Calculated properties

Crystal & Space group & Case & Method & Remark & Energy difference ΔE with respect to the P$\bar{6}$m2 phase [meV per atom] \\
\hline
boron nitride & No. 187 & initially WC-type & SevenNet-0 (machine-learned potential) & doubtful: it includes the strain energy of another functional's geometry & 2674 \\
delta-gallium monoselenide & - & - & r2SCAN+rVV10 & - & 0.00 \\